Simulation summary

GaAcCaO₄ [I4mm, no. 107] by MACE-MPA-0 (machine-learned potential) -> formation enthalpy -2.85 eV/atom
In4S4TeSe [Imm2] by r²SCAN+D3(BJ) (remark: doubtful: it includes the strain energy of another functional's geometry) -> formation enthalpy -0.70 eV/atom
Ni₂Ru₃ [Cmmm, no. 65] by hybrid DFT (HSE06) -> formation enthalpy 0.30 eV/atom
GeNi₃Si₂ [P4mm, no. 99] by DFT (r2SCAN) -> formation enthalpy -0.16 eV/atom
InAl3N2As2 [P3m1] by DFT (r2SCAN) -> formation enthalpy -0.50 eV/atom
Cu₂SiSe₃ [Cmc2₁, no. 36] by BLYP (remark: doubtful: it includes the strain energy of another functional's geometry) -> formation enthalpy -0.26 eV/atom
NiPdTe₄ [P2/m, no. 10] by OFR2 (remark: doubtful: it includes the strain energy of another functional's geometry) -> formation enthalpy -0.31 eV/atom
ordered Hf₀.₅Zr₀.₅AsS [Imm2, no. 44] by DFT (r2SCAN) -> formation enthalpy -1.40 eV/atom
MgZn3SeTe3 [Pmm2] by DFT (PBEsol) -> formation enthalpy -0.58 eV/atom
Au₆ZrSc [P4/mmm, no. 123] by DFT (PBEsol) -> formation enthalpy -0.37 eV/atom
BiHgLiF₆ [P3, no. 143] by AM05 (remark: doubtful: it includes the strain energy of another functional's geometry) -> formation enthalpy -2.11 eV/atom
Ti4WGa3 [P4/mmm] by PET-OMat-S (machine-learned potential) -> formation enthalpy -0.35 eV/atom
Ni₂YSiP [I4mm, no. 107] by DFT (r2SCAN) -> formation enthalpy -1.02 eV/atom
Bi₂SrO₆ [P-31m, no. 162] by WC (remark: doubtful: it includes the strain energy of another functional's geometry) -> formation enthalpy -1.41 eV/atom
InTi₂Hf₃ [Cmmm, no. 65] by hybrid DFT (HSE06) -> formation enthalpy -0.06 eV/atom
PbSiGe₂ [Pmm2, no. 25] by DFT (LDA) -> formation enthalpy 0.23 eV/atom
TlKSe₃ [Cmc2₁, no. 36] by DFT (r2SCAN) -> formation enthalpy -0.63 eV/atom
ordered MgSn₀.₅Ge₀.₅N₂ [Pc, no. 7] by r²SCAN+D3(BJ)-ATM (remark: doubtful: it includes the strain energy of another functional's geometry) -> formation enthalpy -0.66 eV/atom
Mn₄ZrMg [F-43m, no. 216] by MS0 -> formation enthalpy 0.17 eV/atom
BaPdGa3 [I4mm] by MACE-MPA-0 (machine-learned potential) -> formation enthalpy -0.58 eV/atom
Nb2BC [Amm2] by hybrid DFT (HSE06) -> formation enthalpy -0.45 eV/atom
ordered Ba₀.₅Sr₀.₅ [Pmmn, no. 59] by hybrid DFT (HSE06) (remark: doubtful: it includes the strain energy of another functional's geometry) -> formation enthalpy 0.04 eV/atom
Pb3Si5 [I-42m] by SevenNet-0 (machine-learned potential) -> formation enthalpy 0.52 eV/atom
Hf₂N [Pnnm, no. 58] by DFT (r2SCAN) -> formation enthalpy -1.36 eV/atom
AgGaGeSe4 [I-4] by DFT (r2SCAN) -> formation enthalpy -0.45 eV/atom
TaNaCs₂TeSe₃ [Cm, no. 8] by DFT (PBEsol) -> formation enthalpy -0.97 eV/atom
ordered In₀.₆Al₀.₄P₀.₆As₀.₄ [Imm2, no. 44] by DFT (PBEsol) -> formation enthalpy -0.31 eV/atom
ScRuGa5 [P4/mmm] by MS1 -> formation enthalpy -0.50 eV/atom
Lu₃S₂ [R-3m, no. 166] by hybrid DFT (HSE06) -> formation enthalpy -1.65 eV/atom
Mg₂Ge₃O₈ [C2/m, no. 12] by SevenNet-l3i5 (machine-learned potential) -> formation enthalpy -2.00 eV/atom
LaIr2B2C [I4/mmm] by RPA@r²SCAN -> formation enthalpy -0.55 eV/atom
In₂AuPt₅ [I4/mmm, no. 139] by hybrid DFT (HSE06) (remark: doubtful: it includes the strain energy of another functional's geometry) -> formation enthalpy -0.49 eV/atom